DFT results

Calculations on beta-Li2SnO3 with Meep, on r2SCAN with the gap of HSE06 yield a flat-lens zone efficiency η under 365 nm illumination of 42.7 %.

Calculations on CdAsP (Pna21, No. 33) (temperature: 300) with DFT (r2SCAN) yield a κ_L,c(300 K) from DFT (r2SCAN) + phonon BTE of 7.48 W/m-K.